Computed values

Formula; Method; Remark; Segregation energy from its most stable site in bulk Au (negative if bound) [eV]
Cl diffusion along the Σ11 (113)[1-10] symmetric tilt grain boundary in fcc Au; PBEsol; the same calculation in r2SCAN missed its lab check; -0.46